Calculated properties

Q: What does r²SCAN+rVV10 give for a surface Mo atom (bonded to 2 O and 10 Mo, and to O of the adsorbate; 1.1 Å below the adsorbate-free surface's top heavy atom) beside intact adsorbed MeOH on Mo(110) with half a monolayer of O adsorbed at three-fold hollows in a (2×1) pattern (at a coverage of 0.89/nm²)?
A: The shortest Mo–O bond is 2.04 Å, the longest Mo–O bond is 2.09 Å, the minimum bond distance r_min(Mo–Mo) is 2.59 Å, the maximum Mo–Mo bond length is 3.17 Å and the surface–adsorbate Mo–O bond length is 2.40 Å.